DFT results

formula, case, method, remark, result
"Mo (110), bare", "tetrakis(dimethylamido)hafnium adsorbed on a full inhibitor layer of 3-hexyne (bound by hexyne → C6H9* + ½ H2; 3.3 per nm²), less one molecule per cell,, 1.54 nm² periodic slab model", r2SCAN+rVV10, -, shortest distance from the molecule's H to the surface's Mo 2.50 Å; height of the precursor's Hf above the undisturbed layer's top heavy atom 2.3 Å; net Bader charge of the adsorbed molecule 0.01 e
"amorphous Si3N4 with 4.3 NH2 and 4.3 NH per nm², carrying the product of Mo(C6H6)2 → Mo(C6H6)* + C6H6", "H2 adsorbed, 1.16 nm² periodic slab model", r2SCAN+rVV10, includes a rearrangement of the surface; one patch of a glass that a learned potential made; the adsorbed molecule has a nearly broken bond; the precursor's own reaction is doubtful; the slab has a lower form, shortest distance from the molecule's H to the surface's Mo 1.81 Å; elongation of the molecule's most stretched H-H bond on adsorption 24 %; net Bader charge of the adsorbed molecule -0.26 e
amorphous MoO3 with 4.1 OH per nm² (a model of molybdenum's native oxide), "bis(ethylcyclopentadienyl)ruthenium adsorbed, 1.46 nm² cell", r2SCAN+rVV10, an electron probably moves on adsorption; its electronic state is in doubt; one patch of a glass that a learned potential made; the adsorbed molecule is an ion, shortest distance from the molecule's H to the surface's Mo 3.08 Å; net Bader charge of the adsorbed molecule 0.97 e
"Si(100)-(2×1), with one H on each dimer atom, carrying the product of Si-H* + MoCl5 → Si-MoCl4* + HCl", "H2 adsorbed, 1.18 nm² periodic slab model", r2SCAN+rVV10, -, shortest distance from the molecule's H to the surface's Mo 3.62 Å